Simulation summary

According to DFT (PBEsol), a (11-20)-oriented surface of ordered Cd0.5Hg0.5S0.5Te0.5 [P3m1, #156] (d_slab = 4.4 Å) has an ionization potential of 5.57 eV. At the PW91 level, a 2D sheet of Ge10SiCP12 shows an ionization potential of 5.72 eV.